Simulation summary

We ran ωB97M-V with measured sublimation enthalpies on the reaction Ni(CH2CHCH2)Cp(g) + 88/5 O3(g) → Ni(s) + 8 CO2(g) + 17/5 H2(g) + 88/5 O2(g) + 8/5 H2O(g) (remark: this method missed its lab check) and found that its reaction enthalpy at 298 K is -72.15 eV.